| formula | space group | system | functional | remark | result |
|---|---|---|---|---|---|
| lanthanum iridium arsenide (LaIrAs2) | R-3m, No. 166 | (11-20) slab, d_slab = 4.1 Å | PET-OMat-S (machine-learned potential) | - | surface formation energy 0.89 J/m² |
| GdLuTi4Ir4 intermetallic | Cmmm, No. 65 | - | SevenNet-0 (machine-learned potential) | doubtful: it relaxed to a cell whose proportions differ from the given one's by over 8% | K_0 141 GPa |
| Ba3SrSe3Te | Pmmm, No. 47 | - | r2SCAN meta-GGA | - | atomic volume 37.1 Å3/atom |
| NbSn3S8 | C2/m | sheet, 1 layer | r2SCAN+D3(BJ) | - | mean density of states in a window of roughly ±0.2 eV centred on E_F 0.164 states/eV per atom |